Computed values

ZrSi2-type LuGe2, r2SCAN-optimized geometry with lattice parameters c < a < b by LAK + Boltzmann transport with a constant mean free path (remark: the same calculation in r2SCAN missed its lab check; so anisotropic that a polycrystal's value can lie far from the mean) → apparent carrier density 1/(e·abs(⟨RH⟩)) at 295 K 2.09 ×10²² cm⁻³, Hall mobility at 295 K divided by the mean free path in nm 2.30 cm² V⁻¹ s⁻¹
intermetallic Ca5Ir (Pnma), r2SCAN-optimized geometry with lattice parameters c < a < b by LAK + Boltzmann transport with a constant mean free path (remark: the same calculation in r2SCAN missed its lab check) → apparent carrier density 1/(e·abs(⟨RH⟩)) at 295 K 0.990 ×10²² cm⁻³, Hall mobility at 295 K divided by the mean free path in nm 2.11 cm² V⁻¹ s⁻¹